DFT results

Q: What does DFT (LDA) give for Si2CO6 [C2]?
A: The electron effective mass is 2.29 mₑ.

Task: estimate the DFT (PBEsol) result for cubic NbBaO3 (-2% biaxial strain parallel to (001)).
Answer: ρ_calc 7.002 g cm⁻³, average distance from each atom to its closest neighbor 2.178 Å, distance from niobium to the closest atom in its first coordination shell 1.999 Å, d_max from Nb to its first coordination shell 2.065 Å and (001) out-of-plane strain 1.237 %

Task: estimate the PBE+D3(BJ) result for CrF2 [P21/c].
Answer: distance from fluorine to the closest atom in its first coordination shell 1.978 Å and d_max from F to its first coordination shell 1.990 Å

Q: What does DFT (PBEsol) give for ordered Sn0.2Ge0.8Te [Cm] (remark: doubtful: the gap is so narrow that the bands may be inverted)?
A: The electron effective mass is 0.14 mₑ.

Task: estimate the PET-OMat-S+D3(BJ) (machine-learned potential) result for pyrite-type MgTe2 [Pa-3] (+0.75% biaxial strain in the (111) plane).
Answer: strain-induced change in total energy 0.875 meV per atom and mean in-plane normal stress in the tension-positive convention 0.644 GPa

Task: estimate the DFT (PBEsol) result for PdCo3 [P4/mmm].
Answer: E_form 0.06 eV atom⁻¹

Task: estimate the PET-OMAD-S (machine-learned potential) result for tetragonal TiPbO3 (+3% axial strain along [100] at fixed cross-section).
Answer: strain-induced change in total energy 7.514 meV per atom and σ_uniaxial (tensile > 0) 6.078 GPa

Q: What does SevenNet-0 (machine-learned potential) give for A15 GaV3?
A: The E_form is -0.18 eV atom⁻¹.

Task: estimate the SevenNet-0 (machine-learned potential) result for In2O3 [P-3m1].
Answer: energy relative to the Ia-3 phase 154.3 meV per atom

Q: What does MACE-MPA-0 (machine-learned potential) give for Li3Fe3PdO8 [R-3m] (+1.6% biaxial strain in the (0001) plane, other dimensions held)?
A: The strain-induced change in total energy is 5.493 meV per atom and the mean in-plane normal stress in the tension-positive convention is 5.141 GPa.

Q: What does PBEsol+SOC give for NaCl-type LaSe?
A: The DOS near E_F (about ±0.2 eV) is 0.609 states/eV per atom and the avg. Fermi velocity v_F is 6.674 10⁵ m/s.

Task: estimate the PW91 result for Pb3S2Se [I4/mmm].
Answer: electron effective mass 0.14 mₑ